Simulation summary

r²SCAN+SOC gives PtV2S6 [No. 12] (at 6 GPa) a calculated band gap of 0.0 eV.